Calculated properties

Calculations on MgPtF6 [P-31c] with DFT (r2SCAN) yield a formation energy from the elements of -2.42 eV per atom. With DFT (LDA), we obtain for PbIn2SnO6 [R-3] (remark: doubtful: it includes the strain energy of another functional's geometry) a formation energy from the elements of -1.73 eV per atom. With DFT (PBEsol), we obtain for Au2In4Pb [I4mm] a formation energy from the elements of -0.07 eV per atom. Calculations on LaPd6Bi [P4/mmm] with MACE-MPA-0 (machine-learned potential) yield a formation energy from the elements of -0.52 eV per atom. With vdW-DF2, we obtain for RuCo2Ni2 [C2/m] a formation energy from the elements of 0.09 eV per atom. With DFT (r2SCAN), we obtain for KLaHfTiO6 [F-43m] a formation energy from the elements of -3.37 eV per atom. With DFT (PBEsol), we obtain for Li2SnGeTe4 [Cm] a formation energy from the elements of -0.41 eV per atom. With WC, we obtain for TiRuFeAl [F-43m] a formation energy from the elements of -0.60 eV per atom. Calculations on YScZr6Cu4 [I4mm] with hybrid DFT (HSE06) yield a formation energy from the elements of -0.09 eV per atom. With MACE-MPA-0 (machine-learned potential), we obtain for RhNiAgIn3 [Amm2] a formation energy from the elements of -0.13 eV per atom. Calculations on La2Zn2Cu [C2/m] with DFT (PBEsol) yield a formation energy from the elements of -0.25 eV per atom. Calculations on Fe6Cu3PdIr2 [P4/mmm] with SCAN+rVV10 (remark: doubtful: it includes the strain energy of another functional's geometry) yield a formation energy from the elements of -0.01 eV per atom. With r2SCAN+rVV10, we obtain for ZrTiWTe6 [P-31m] a formation energy from the elements of -0.55 eV per atom. With vdW-DF2, we obtain for InAl2N2As [P3m1] a formation energy from the elements of -0.85 eV per atom. Calculations on Hf2Ti2Cd2AlGa [Pmm2] with DFT (PBEsol) yield a formation energy from the elements of -0.25 eV per atom. With MACE-MPA-0 (machine-learned potential), we obtain for Sr3Ga3Ge2NbO14 [P321] a formation energy from the elements of -2.48 eV per atom.